Computed values

Cs4EuSi2Te6 (space group C2, No. 5) was studied in DFT-PBE, where its magnetization M equals 0.5 μ_B/atom.

Within r2SCAN+U, Pb4Fe3O8 (space group Amm2, No. 38) is found to have a magnetization M of 0.1 μ_B/atom.